Q: What does r2SCAN+rVV10 give for tetragonal BLiO2?
A: The largest principal value of the r2SCAN BTE lattice thermal conductivity tensor at 300 K is 39.54 W/mK.

Task: estimate the r2SCAN result for In4O9Sc2 [P-3c1, No. 165].
Answer: largest principal value of the r2SCAN BTE lattice thermal conductivity tensor at 300 K 10.42 W/mK

Q: What does r2SCAN+rVV10 give for CdGa2GeAs4 [I-42m]?
A: The largest principal value of the r2SCAN BTE lattice thermal conductivity tensor at 300 K is 12.63 W/mK.

Task: estimate the r2SCAN result for chalcopyrite MgP2Sn.
Answer: largest principal value of the r2SCAN BTE lattice thermal conductivity tensor at 300 K 21.53 W/mK

Q: What does r2SCAN give for H6Li4Os [R-3c, No. 167]?
A: The largest principal value of the r2SCAN BTE lattice thermal conductivity tensor at 300 K is 5.32 W/mK.

Q: What does r2SCAN give for Cd2ZnS3 [Cmc21]?
A: The largest principal value of the r2SCAN BTE lattice thermal conductivity tensor at 300 K is 9.04 W/mK.

Task: estimate the r2SCAN result for BaSi2O5 [Pnma].
Answer: largest principal value of the r2SCAN BTE lattice thermal conductivity tensor at 300 K 2.95 W/mK

Q: What does r2SCAN give for CdMg3S4 [Pmn21, No. 31] (temperature: 300, grain: 20)?
A: The largest principal value of the r2SCAN BTE lattice thermal conductivity tensor at 300 K is 9.44 W/mK, the average LTC at 300 K excluding isotope scattering, from r2SCAN Boltzmann transport calculations is 9.03 W/mK, the four-phonon scattering rate of heat-carrying phonons normalized to their total rate at 300 K (Boltzmann equation, r2SCAN functional) is 9.5 %, the mean free path above which phonons carry half of the heat at 300 K (Boltzmann transport, r²SCAN) is 129.4 nm, the κ_lat along the a axis at 300 K from the phonon Boltzmann equation in r2SCAN is 9.13 W/mK and the lattice thermal cond. κ_latt ∥ b (T = 300 K, r2SCAN, Boltzmann eq.) is 7.76 W/mK.

Q: What does r2SCAN+rVV10 give for Ga4GeAs2Te [I-42m]?
A: The largest principal value of the r2SCAN BTE lattice thermal conductivity tensor at 300 K is 17.42 W/mK.

Q: What does r2SCAN give for SrCaLaBiO6 [Pc]?
A: The largest principal value of the r2SCAN BTE lattice thermal conductivity tensor at 300 K is 2.46 W/mK.

Q: What does r2SCAN give for B6CaO18SnSr6 [R-3, No. 148]?
A: The largest principal value of the r2SCAN BTE lattice thermal conductivity tensor at 300 K is 1.90 W/mK.

Task: estimate the r2SCAN result for Sr2ZnMoO6 [P21/c].
Answer: largest principal value of the r2SCAN BTE lattice thermal conductivity tensor at 300 K 2.36 W/mK

Task: estimate the r2SCAN result for AuLuO2 [P63/mmc, No. 194].
Answer: largest principal value of the r2SCAN BTE lattice thermal conductivity tensor at 300 K 10.46 W/mK and increase in κL from natural abundance to isotopically pure at 300 K in r2SCAN 0.15 %

Q: What does r2SCAN give for AlO3Sm [Pnma, No. 62]?
A: The largest principal value of the r2SCAN BTE lattice thermal conductivity tensor at 300 K is 9.84 W/mK.

Q: What does r2SCAN+rVV10 give for MgSTeZn [R3m, No. 160]?
A: The largest principal value of the r2SCAN BTE lattice thermal conductivity tensor at 300 K is 17.44 W/mK.

Task: estimate the r2SCAN result for olivine-type Al2MgS4.
Answer: largest principal value of the r2SCAN BTE lattice thermal conductivity tensor at 300 K 7.30 W/mK

Q: What does r2SCAN give for Y2ScN3 [P-3m1]?
A: The largest principal value of the r2SCAN BTE lattice thermal conductivity tensor at 300 K is 12.13 W/mK.

Q: What does r2SCAN give for Cd3MgS4 [P-43m, No. 215]?
A: The largest principal value of the r2SCAN BTE lattice thermal conductivity tensor at 300 K is 8.85 W/mK.

Q: What does r2SCAN give for orthorhombic MgSiN2 [Pna21]?
A: The largest principal value of the r2SCAN BTE lattice thermal conductivity tensor at 300 K is 60.92 W/mK.

Q: What does r2SCAN give for BaMg2O3 [Immm, No. 71]?
A: The largest principal value of the r2SCAN BTE lattice thermal conductivity tensor at 300 K is 11.14 W/mK.

Q: What does r2SCAN give for Ca2InN4P [P21, No. 4]?
A: The largest principal value of the r2SCAN BTE lattice thermal conductivity tensor at 300 K is 8.18 W/mK.

Q: What does r2SCAN give for Al2GaN3 [Cm, No. 8]?
A: The largest principal value of the r2SCAN BTE lattice thermal conductivity tensor at 300 K is 156.10 W/mK.

Q: What does r2SCAN+rVV10 give for Cu2InAlSe4 [I-4]?
A: The largest principal value of the r2SCAN BTE lattice thermal conductivity tensor at 300 K is 5.53 W/mK.

Q: What does r2SCAN give for GeS4Si [I-4, No. 82]?
A: The largest principal value of the r2SCAN BTE lattice thermal conductivity tensor at 300 K is 11.35 W/mK.

Task: estimate the r2SCAN result for AlCuGeSe4 [I-4, No. 82].
Answer: largest principal value of the r2SCAN BTE lattice thermal conductivity tensor at 300 K 7.49 W/mK

Q: What does r2SCAN give for Al4CdSSb4 [R3m, No. 160]?
A: The largest principal value of the r2SCAN BTE lattice thermal conductivity tensor at 300 K is 15.04 W/mK.

Q: What does r2SCAN+rVV10 give for KSnAs [P63mc]?
A: The largest principal value of the r2SCAN BTE lattice thermal conductivity tensor at 300 K is 4.06 W/mK.

Task: estimate the r2SCAN+rVV10 result for Cl4LaLi [I41/a, No. 88] (temperature: 300).
Answer: largest principal value of the r2SCAN BTE lattice thermal conductivity tensor at 300 K 1.72 W/mK, average LTC at 300 K excluding isotope scattering, from r2SCAN Boltzmann transport calculations 1.49 W/mK, four-phonon scattering rate of heat-carrying phonons normalized to their total rate at 300 K (Boltzmann equation, r2SCAN functional) 14.0 %, mean free path above which phonons carry half of the heat at 300 K (Boltzmann transport, r²SCAN) 24.2 nm, κ_lat along the a axis at 300 K from the phonon Boltzmann equation in r2SCAN 1.37 W/mK and lattice thermal cond. κ_latt ∥ b (T = 300 K, r2SCAN, Boltzmann eq.) 1.37 W/mK

Task: estimate the r2SCAN result for CdMgP4Si2 [I-4, No. 82] (temperature: 300, grain: 50).
Answer: largest principal value of the r2SCAN BTE lattice thermal conductivity tensor at 300 K 13.91 W/mK, average LTC at 300 K excluding isotope scattering, from r2SCAN Boltzmann transport calculations 13.87 W/mK, four-phonon scattering rate of heat-carrying phonons normalized to their total rate at 300 K (Boltzmann equation, r2SCAN functional) 7.4 %, mean free path above which phonons carry half of the heat at 300 K (Boltzmann transport, r²SCAN) 278.2 nm, κ_lat along the a axis at 300 K from the phonon Boltzmann equation in r2SCAN 13.91 W/mK and lattice thermal cond. κ_latt ∥ b (T = 300 K, r2SCAN, Boltzmann eq.) 13.91 W/mK

Q: What does r2SCAN give for Mg4Se3Te [P-43m, No. 215] (temperature: 300)?
A: The largest principal value of the r2SCAN BTE lattice thermal conductivity tensor at 300 K is 14.84 W/mK, the average LTC at 300 K excluding isotope scattering, from r2SCAN Boltzmann transport calculations is 15.91 W/mK, the four-phonon scattering rate of heat-carrying phonons normalized to their total rate at 300 K (Boltzmann equation, r2SCAN functional) is 15.0 %, the mean free path above which phonons carry half of the heat at 300 K (Boltzmann transport, r²SCAN) is 99.6 nm, the κ_lat along the a axis at 300 K from the phonon Boltzmann equation in r2SCAN is 14.84 W/mK and the lattice thermal cond. κ_latt ∥ b (T = 300 K, r2SCAN, Boltzmann eq.) is 14.84 W/mK.

Q: What does r2SCAN give for B7Na3O12 [P-1, No. 2]?
A: The largest principal value of the r2SCAN BTE lattice thermal conductivity tensor at 300 K is 2.26 W/mK.

Task: estimate the r2SCAN result for Zn2Sc2O5 [R3m].
Answer: largest principal value of the r2SCAN BTE lattice thermal conductivity tensor at 300 K 11.92 W/mK